DFT results

Formula, Symmetry, Case, Functional, VBM depth below vacuum [eV]
GeSiO4, P3121, "(0001) surface, ending in O over Ge, from the bulk band edges", r2SCAN meta-GGA, 10.4
β-silver vanadium trioxide, No. 8, "(010) slab, top layer AgVO₃, then AgVO₃, from the bulk band edges", HSE06 hybrid DFT, 7.4
K₆Co₂O₇ (potassium cobalt oxide), No. 14, "(001) slab, top layer O, then K and CoO, from the bulk band edges", r²SCAN+U, 4.2
Ba₃Mn₂PtO₉ (barium manganese platinum oxide), No. 166, "(101̄1) slab, top layer Ba, then O, from the bulk band edges", r²SCAN+U, 4.8